| Formula | Symmetry | System | Functional | Result |
|---|---|---|---|---|
| barium tin phosphide Ba4SnP4 | P-43n | - | r²SCAN+rVV10 | computed band gap Eg 1.3 eV |
| Bi3BaO4TeI(010) surface | Pmn21 | - | r2SCAN meta-GGA | IP 5.4 eV |
| potassium tantalum selenide KTaSe2 | P63/mmc | (10-12) face | r²SCAN+rVV10 | surface energy σ 0.7 J m-2 |
| Mn2BaOTe2 | Pmmn | - | HSE06 hybrid DFT | computed minimum direct energy gap 3.07 eV |